a free-standing (001) slab of monoclinic (P21/c) HfO2 with 6 cation layers (2×1 cell, bare, doped with 2 Al for Hf and 1 O vacancy per 53 Å² cell, dopants in the middle layers) was studied in r2SCAN on r2SCAN+rVV10 geometries (remark: not checked against measurements), where its Al solution energy referenced to α-Al2O3 and m-HfO2 equals 1.314 eV per Al and its magnitude of the doping-induced change in the vacuum-level step equals 0.21 eV.